Compound; Case; Theory; Remark; Result
vacuum-separated ZrO2 (010) slab containing 6 cation planes and constructed from the non-centrosymmetric orthorhombic structure (space group Pca2_1); polar axis c, with 1 × (O replaced by 2 Cl) on each face per 27 Å² cell; one-shot HSE06 on r2SCAN+rVV10 orbitals and geometries; "not checked against measurements; the k-mesh can miss a band edge"; χ (bulk CBM, two-surface average) 4.05 eV
a free-standing (100) film of 6 cation layers cut from non-polar orthorhombic (Pbcn) HfO2; indexed on a 4.9 × 5.7 × 5.2 Å cell, with 2 H2O taken up on each face per 30 Å² cell; r2SCAN+rVV10; "not checked against measurements; sensitive to the arrangement of H; the k-mesh can miss a band edge"; χ (bulk CBM, two-surface average) 2.18 eV
vacuum-separated Hf0.5Zr0.5O2 (111) slab containing 5 cation planes and constructed from the non-centrosymmetric orthorhombic structure (space group Pca2_1); polar axis c, Hf and Zr in alternate planes, with 1 × (O added as a peroxide) on each face per 45 Å² cell; r2SCAN+rVV10; "not checked against measurements; the k-mesh can miss a band edge"; "electron affinity of the P+ face measured from the bulk E_C 1.96 eV; χ (bulk CBM, P⁻ surface) 3.85 eV"